DFT results

According to revM11, MgCd2ZnS4 (space group P-42m, No. 111) has a calculated band gap of 7.56 eV. At the DFT-PBEsol level, YNbO4 (space group F-43m, No. 216) shows a shear modulus (Hill average) of 9.28 GPa, a Young's modulus (Hill average) of 26.61 GPa, an elastic constant C11 of 75.14 GPa, an elastic constant C12 of 62.68 GPa and an elastic constant C44 of 12.12 GPa.